crystal  symmetry  functional  result
Ba2CuTaS6  P-3m1  r²SCAN  shortest Cu–S distance 2.42 Å; shortest Ta–S distance 2.44 Å; shortest Ba–S distance 3.37 Å
Rb3(CO3)F  R-3c  r²SCAN  shortest C–O distance 1.30 Å; shortest Rb–F distance 2.72 Å
NaLiMoO4  #63  r²SCAN  shortest Mo–O distance 1.77 Å; shortest Li–O distance 1.92 Å; shortest Na–O distance 2.38 Å
1T-TiTe2  P-3m1  r2SCAN+rVV10  shortest Ti–Te distance 2.77 Å
RbV2O6H  #15  r²SCAN  shortest O–H distance 1.19 Å; shortest V–O distance 1.60 Å; shortest Rb–O distance 2.79 Å
Ca3Au7Si4  #12  r²SCAN  shortest Au–Si distance 2.48 Å; shortest Ca–Si distance 3.07 Å
LiB6C  #38  r²SCAN  distance between nearest carbon atoms 1.37 Å; shortest B–C distance 1.58 Å; distance between nearest boron atoms 1.72 Å; shortest Li–C distance 2.22 Å
KAg3S2  #227  r²SCAN  shortest Ag–S distance 2.45 Å; shortest K–S distance 3.21 Å